Calculated properties

NiMnSc2O6 (space group P21/c) by r²SCAN+U => formation energy -2.78 eV atom⁻¹
KTaOBr4 (space group C2) by r²SCAN+rVV10 => formation energy -1.76 eV atom⁻¹
Cr0.5Mn0.5Au4 (space group I4/m), statistically disordered mixed crystal by DFT (r2SCAN) => formation energy -0.13 eV atom⁻¹
Cu2CdGeTe3Se (space group I-42m), statistically disordered mixed crystal by r²SCAN+rVV10 => formation energy -0.24 eV atom⁻¹